orthorhombic Sc2Ru2Al (Immm) ((001) in-plane biaxial strain of +1.6%, no out-of-plane cell relaxation) was studied in r2SCAN, where its DOS near EF (about ±0.2 eV) equals 0.617 states/eV per atom, its E(ε) − E(0) equals 9.455 meV/atom and its ⟨σ∥⟩ (tension positive) equals 5.212 GPa.
tetragonal YHf2Rh3 (P4/mmm) was studied in PET-OMAD-S (machine-learned potential), where its formation energy equals -0.87 eV per atom.
Within PBEsol, monoclinic ordered Ge0.8Sn0.2 (C2/m) is found to have a formation energy of 0.03 eV per atom.
orthorhombic BeCd4STe4 (Imm2) was studied in HSE06, where its highest Γ-point phonon frequency of the simulation cell equals 463.8 cm⁻¹.
Within r2SCAN, NaYO2 (P63/mmc) (+2% uniaxial strain along [11-20]) is found to have an E(ε) − E(0) of 3.526 meV/atom and a σ (uniaxial, tension positive) of 3.988 GPa.
orthorhombic AgAu3SnSb (Pmm2) was studied in r2SCAN, where its DOS near EF (about ±0.4 eV) equals 0.308 states/eV per atom, its highest Γ-point phonon frequency of the simulation cell equals 139.8 cm⁻¹ and its enthalpy of mixing ΔH_mix from the P4mm end members Ag4SnSb and Au4SnSb equals -41.65 meV/atom.
Within SevenNet-l3i5 (machine-learned potential), TiSiO4 (F-43m) is found to have a lowest zone-center optical phonon frequency (negative if imaginary) of 30.32 cm⁻¹.
Within LDA, rhombohedral Li4SrP2 (R-3m) is found to have a V/N of 16.8 A^3/atom.